compound & space group & method & result \\
\hline
rhombohedral BrHITl & R3m, no. 160 & r2SCAN+rVV10 & hull distance 96 meV atom⁻¹; cohesive energy per atom 2.31 eV per atom; volumetric mass density 4.29 g/cm^3; E$_{form}$ (SOC) -0.354 eV per atom \\
cubic AgPd$_{5}$Se$_{8}$ & F$\bar{4}$3m, no. 216 & r2SCAN & CIELAB lightness L* 78; a* coordinate in CIELAB color space 1; b* -1; C* value in CIELAB color space 2 \\